DFT results

At the r2SCAN level, RuLa2CaO6 (P21/c) shows an other spins edge below the valence band top of 0.60 eV and an other spins edge above the conduction band bottom of 1.72 eV. At the r2SCAN+rVV10 level, C6H20FeN14O8 (P-1) shows an other spins edge below the valence band top of 1.48 eV and an other spins edge above the conduction band bottom of 0.20 eV. At the r2SCAN+U level, TcFeNa2F8 (Cmmm) shows an other spins edge below the valence band top of 1.17 eV and an other spins edge above the conduction band bottom of 1.33 eV. At the r2SCAN+rVV10 level, C22H40N6NiO2 (P-1) shows an other spins edge below the valence band top of 0.77 eV and an other spins edge above the conduction band bottom of 0.52 eV. According to r2SCAN+U, TiYSi2O7 (C2) has an other spins edge below the valence band top of 2.56 eV and an other spins edge above the conduction band bottom of 0.62 eV. According to r2SCAN, Zr2YbF11 (Ibam) has an other spins edge below the valence band top of 0.99 eV and an other spins edge above the conduction band bottom of 4.23 eV. At the r2SCAN+rVV10 level, C10H18N2NiO8 (P21/c) shows an other spins edge below the valence band top of 0.32 eV and an other spins edge above the conduction band bottom of 0.30 eV. According to r2SCAN, Y7GdO12 (I212121) has an other spins edge below the valence band top of 0.16 eV and an other spins edge above the conduction band bottom of 0.05 eV. According to r2SCAN+U, NiLi2Na2F6 (P-31m) has an other spins edge below the valence band top of 0.13 eV and an other spins edge above the conduction band bottom of 0.81 eV. According to r2SCAN+U, anapaite (Ca2Fe(PO4)2·4H2O) has an other spins edge below the valence band top of 0.98 eV and an other spins edge above the conduction band bottom of 0.33 eV. According to r2SCAN+U+rVV10, VInCaCl6 (P312) has an other spins edge below the valence band top of 0.00 eV and an other spins edge above the conduction band bottom of 1.20 eV. According to r2SCAN+U, Ti2YCaO6 (Pc) has an other spins edge below the valence band top of 3.17 eV and an other spins edge above the conduction band bottom of 0.25 eV. According to r2SCAN+rVV10, Sr3EuN2I2 (P3m1) has an other spins edge below the valence band top of 1.73 eV and an other spins edge above the conduction band bottom of 0.32 eV. At the r2SCAN+rVV10 level, VSbSe3 (Pnma) shows an other spins edge below the valence band top of 0.39 eV and an other spins edge above the conduction band bottom of 0.34 eV. According to r2SCAN, Sn4BiGd3O14 (R-3m) has an other spins edge below the valence band top of 0.05 eV and an other spins edge above the conduction band bottom of 0.03 eV. At the r2SCAN+U level, WFrF6 (C2/c) shows an other spins edge below the valence band top of 3.71 eV and an other spins edge above the conduction band bottom of 0.47 eV. According to r2SCAN+U+rVV10, MnYCsCl6 (P312) has an other spins edge below the valence band top of 1.06 eV and an other spins edge above the conduction band bottom of 0.05 eV. At the r2SCAN+U level, V2InO6 (C2) shows an other spins edge below the valence band top of 1.39 eV and an other spins edge above the conduction band bottom of 0.18 eV. At the r2SCAN+rVV10 level, NpAgCsS3 (Cmcm) shows an other spins edge below the valence band top of 0.36 eV and an other spins edge above the conduction band bottom of 0.82 eV. At the r2SCAN+U level, Fr2RbCrF6 (Fm-3m) shows an other spins edge below the valence band top of 2.30 eV and an other spins edge above the conduction band bottom of 0.81 eV. According to r2SCAN+U, CsFePdF6 (P312) has an other spins edge below the valence band top of 0.26 eV and an other spins edge above the conduction band bottom of 0.31 eV. At the r2SCAN+U level, Mg2CrWO6 (P21/c) shows an other spins edge below the valence band top of 2.41 eV and an other spins edge above the conduction band bottom of 0.59 eV. At the r2SCAN+U+rVV10 level, C6H4CuN2O10 (C2/c) shows an other spins edge below the valence band top of 0.01 eV and an other spins edge above the conduction band bottom of 0.04 eV. According to r2SCAN+rVV10, CrAlS3 (Cmc21) has an other spins edge below the valence band top of 0.09 eV and an other spins edge above the conduction band bottom of 0.65 eV. At the r2SCAN level, GdF3 (Pnma) shows an other spins edge below the valence band top of 0.16 eV and an other spins edge above the conduction band bottom of 2.06 eV. According to r2SCAN+U, BaMn3(P2O7)2 (P21/c) has an other spins edge below the valence band top of 0.25 eV and an other spins edge above the conduction band bottom of 0.21 eV. At the r2SCAN+U level, Co2Ti3VP6O24 (P1) shows an other spins edge below the valence band top of 2.38 eV and an other spins edge above the conduction band bottom of 0.19 eV. At the r2SCAN+rVV10 level, Ac2CeRb3Se6 (C2/m) shows an other spins edge below the valence band top of 1.51 eV and an other spins edge above the conduction band bottom of 0.17 eV. At the r2SCAN level, TiPu2Li3S6 (C2/m) shows an other spins edge below the valence band top of 1.87 eV and an other spins edge above the conduction band bottom of 0.55 eV. According to r2SCAN+rVV10, Na2UPu2S6 (C2/m) has an other spins edge below the valence band top of 2.06 eV and an other spins edge above the conduction band bottom of 0.92 eV. At the r2SCAN+rVV10 level, C20H32MnN6O12 (P-1) shows an other spins edge below the valence band top of 1.78 eV and an other spins edge above the conduction band bottom of 0.02 eV. According to r2SCAN+U, TlAg2CeBr6 (R3) has an other spins edge below the valence band top of 0.01 eV and an other spins edge above the conduction band bottom of 0.62 eV.